Calculated properties

PET-OMat-S (machine-learned potential) gives K₂Mn₂O₃ (P2₁/c) ((100) biaxial strain, ε = -2.25%) an E_strained − E_unstrained of 5.252 meV atom⁻¹ and a mean in-plane stress (negative in compression) of -1.921 GPa.
DFT (PBEsol) gives PbSrTi₂O₆ (P4mm) (uniaxial strain ε = -3% along [110]) an E_strained − E_unstrained of 8.955 meV atom⁻¹ and a uniaxial tensile stress (negative in compression) of -7.765 GPa.
GFN1-xTB (tight binding) predicts that Co4NiSi10 (R-3m) (+0.8% biaxial strain in the (10-10) plane) has an E_strained − E_unstrained of 1.015 meV atom⁻¹ and a mean in-plane stress (negative in compression) of 1.410 GPa.
DFT (PBE) predicts that ZrTiO₄ (I4̄m2) ((001) biaxial strain, ε = -1%) has an E_strained − E_unstrained of 2.130 meV atom⁻¹ and a mean in-plane stress (negative in compression) of -2.460 GPa.
PET-OMat-S (machine-learned potential) predicts that AlBN₂ (Cm) ((001) biaxial strain, ε = +1%) has an E_strained − E_unstrained of 2.714 meV atom⁻¹ and a mean in-plane stress (negative in compression) of 4.848 GPa.
DFT (LDA) predicts that a sheet of RuNiCl6 (+0.5% biaxial strain in its plane) has an E_strained − E_unstrained of 0.405 meV atom⁻¹ and a mean normal membrane stress (tension positive) of 0.355 N/m.
DFT (PBE) gives MgGeO₃ (Cm) (strained +1.5% in shear between [010] and [100]) an E_strained − E_unstrained of 0.552 meV atom⁻¹ and a tangential stress of 1.026 GPa.
PET-MAD-S 1.6 (machine-learned potential) gives a 2D sheet of NbSe₂ (uniaxially strained in-plane by -2.4%, normal to a shortest lattice vector) an E_strained − E_unstrained of 3.201 meV atom⁻¹ and a σ_2D (uniaxial, tensile positive) of -1.257 N/m.
DFT (PBE) gives Pb₂SnSe₂Te (I4mm) (uniaxial strain ε = -1.5% along [100]) an E_strained − E_unstrained of 1.114 meV atom⁻¹ and a uniaxial tensile stress (negative in compression) of -0.748 GPa.
PET-OMat-S (machine-learned potential) predicts that CsKHfF₆ (P3m1) ((0001) biaxial strain, ε = -2.4%) has an E_strained − E_unstrained of 2.861 meV atom⁻¹ and a mean in-plane stress (negative in compression) of -1.024 GPa.
GFN1-xTB (tight binding) predicts that In₂GaAl₃P₆ (Cm) (uniaxial strain ε = +1% along [010]) has an E_strained − E_unstrained of 0.622 meV atom⁻¹ and a uniaxial tensile stress (negative in compression) of 0.848 GPa.
MACE-MPA-0 (machine-learned potential) gives PtNi₃GeSi₃ (Pm) (uniaxial strain ε = +1% along [100]) an E_strained − E_unstrained of 0.530 meV atom⁻¹ and a uniaxial tensile stress (negative in compression) of 1.274 GPa.